Computed values

Calculations on the reaction O-H* + MoO2Cl2 → O-MoO2Cl* + HCl at a full inhibitor layer of butanoic acid (bound by nPrCOOH + OH* → C4H7O2* + H2O; 3.4 per nm²), less one molecule per cell, on OH-terminated amorphous SiO2 (4.1 OH nm⁻²) (cell footprint 1.45 nm²) with r²SCAN+rVV10 (remark: one patch of a glass that a learned potential made; the slab has a lower form) yield a d(H–Cl) of the reacting pair at the TS of 1.44 Å, a d(Mo–O) of the reacting pair at the TS of 2.06 Å, a d(O–H) of the reacting pair at the TS of 1.36 Å and a d(Mo–Cl) of the reacting pair at the TS of 2.84 Å.